At the DD-PBE0 on HSE06 geometries level, a vacant N site in c-BN (charge +2, spin 1/2, about Td symmetry, nucleus: B with 3 N at 1.49 Å, with the most spin, mean of 4 alike) shows an isotropic component of the boron-11 hyperfine interaction of 11.8 MHz, a b(¹¹B) (A∥ = a + 2b) of 9.72 MHz, a nuclear quadrupole coupling constant of ¹¹B of 3.64 MHz and a Voronoi spin population of the atom of 0.175 electrons.